Calculated properties

Compound & System & Theory & Remark & Mo 3d5/2 BE (vs. E$_{F}$, one-point calibration to experiment) [eV] & Molybdenum 3d5/2 core-electron binding energy shift (ΔCEBE) from the same level in the substrate [eV] & ΔBE_initial(Mo 3d5/2) vs. substrate peak [eV] & Final-state component of the Mo 3d5/2 CLS (referenced to the substrate line) [eV] \\
\hline
pristine molybdenum (110) substrate & surface Mo atom (bonded to H and 10 Mo, and to Si of the adsorbate; level with the adsorbate-free surface's top heavy atom; one of 3 alike) beside reacted SiH3(NMe2) (split into C2H6NSi (on Mo) and 3 × H (on Mo)), coverage 0.89 per nm² & r2SCAN ΔSCF on r2SCAN+rVV10 geometries & its lab check passed, but had no case like this; other products may be lower & 227.66 & -0.24 & -0.22 & -0.02 \\